With hybrid DFT (HSE06), we obtain for In$_{2}$C in #194 a lowest optical phonon at the zone centre (negative if imaginary) of 39.39 cm⁻¹.
With DFT (r2SCAN), we obtain for ordered Hf$_{0.5}$Zr$_{0.5}$N in #141 a calculated band gap of 0.00 eV.
With DFT (LDA), we obtain for Ag$_{2}$HfCl$_{6}$ in #162 a volume of 23.0 Å³ per atom.
Calculations on In5P2As3 in Cm with PET-OMAD-S (machine-learned potential) yield an elastic Debye temperature of 253.1 K.
Calculations on NaInI4 in I-4 with WC (remark: doubtful) yield a hole mass (harmonic mean over directions) of 1.356 m_e.
Calculations on Ba2H2Br3Cl in Pm with N12 yield a static permittivity of 9.5.
Calculations on MgLa$_{2}$YN in #123 with r²SCAN-L yield an energy of formation of -0.33 eV per atom.
With DFT (r2SCAN), we obtain for ordered FrCl$_{0.25}$Br$_{0.75}$ in #221 a lattice constant a of 7.402 Å, a density of 4.779 g/cm³ and a mean distance to the nearest neighbour of 3.701 Å.
Calculations on PtGaGe in #216 with r²SCAN+SOC yield a density of states within about 0.4 eV of the Fermi level of 0.281 states/eV per atom.
With DFT (r2SCAN), we obtain for In$_{4}$AlGaN$_{6}$ in #6 (uniaxial strain ε = -1% along [100]) (remark: without LO-TO splitting) a top optical phonon of 685 cm⁻¹.
With PET-MAD-S 1.6 (machine-learned potential), we obtain for CdMg$_{4}$S$_{4}$Se in #160 a shear modulus (Hill average) of 18.30 GPa, a Young's modulus (Hill average) of 49.49 GPa, an elastic constant C11 of 81.49 GPa, an elastic constant C12 of 46.15 GPa, an elastic constant C13 of 39.16 GPa and an elastic constant C33 of 91.08 GPa.
Calculations on TaNiSi in #216 with DFT (LDA) yield a volume of 14.4 Å³ per atom.
Calculations on BaSrScSbO$_{6}$ in #216 with DFT (r2SCAN) yield a mean electron mass of 0.57 electron masses.
With PET-OMat-S (machine-learned potential), we obtain for Pb$_{7}$SnTe$_{8}$ in #225 an energy of formation of -0.40 eV per atom.
With hybrid DFT (HSE06), we obtain for Ir4Bi4Se3S in R3 a highest zone-centre vibration of the computed cell of 317.5 cm⁻¹ and an energy of mixing from IrBiSe and IrBiS in the P213 structure of 7.691 meV/atom.
With MACE-MPA-0 (machine-learned potential), we obtain for Ta$_{3}$WNi$_{2}$ in #42 a bulk modulus of 255 GPa.
Calculations on CoRh$_{2}$Ni$_{3}$Zn$_{6}$ in #71 with MACE-MPA-0 (machine-learned potential) yield a volume of 12.8 Å³ per atom.
With DFT (LDA), we obtain for Mg$_{3}$Pt$_{2}$In in #123 a volume of 17.0 Å³ per atom.
With hybrid DFT (HSE06), we obtain for LuCo2Ge2 in I4/mmm (-3% uniaxial strain along [001]) (remark: without LO-TO splitting) a top optical phonon of 328 cm⁻¹.
Calculations on TiGe in #187 (with the lattice vectors of SnGe) with PET-OMat-S (machine-learned potential) yield a lowest optical phonon at the zone centre (negative if imaginary) of -46.15 cm⁻¹.
With DFT (LDA), we obtain for Nb$_{3}$W$_{2}$V in #123 a density of states within about 0.2 eV of the Fermi level of 0.984 states/eV per atom.
With DFT (PBEsol), we obtain for ZnTaVO$_{6}$ in #1 (under biaxial strain of +2% in the (001) plane) an energy relative to the unstrained cell of 2.899 meV/atom and a mean in-plane stress, positive in tension of 1.611 GPa.
Calculations on HfO$_{2}$ in #29 (pressurized to 10 GPa) with PET-OMAD-S+D3(BJ) (machine-learned potential) yield a mean lattice thermal conductivity at 300 K of 15.32 W/(m K) and a mean lattice thermal conductivity at 300 K with a single isotope of each element of 15.39 W/(m K). Experiment gives HfO2 (phase not stated) at ambient pressure a thermal conductivity of 1.1 W/(m K) (298 K).
Calculations on hexagonal MnCoGe in P63/mmc with DFT (r2SCAN) yield a calculated band gap of 0.00 eV.